Calculated properties

Compound, System, Functional, Remark, "E_t − E_V (+2/+1, ML MoS₂) [eV]"
Mo on Al's site near the interface of amorphous Al2O3 on monolayer MoS2, "2.3 Å into the amorphous Al2O3 from interface 1, at a site bonded to 4 O", TASK, one site in one model; includes a wider rearrangement of the stack; not converged with the cell's size; the same calculation in HSE06 missed its lab check, 1.11